When defect complex of N_O and H near the interface of amorphous HfO2 on amorphous InGaZn4O7 (6.7 Å into the amorphous InGaZn4O7 from interface 1) is calculated with r²SCAN (remark: one site in one model; shallow levels aren't counted; the passivant doesn't stay bonded at the defect; includes a wider rearrangement of the stack; a more oxidized form may be more stable; its depth differs with its charge), the stable charge with the Fermi level at the VBM of amorphous InGaZn4O7 is 6 e.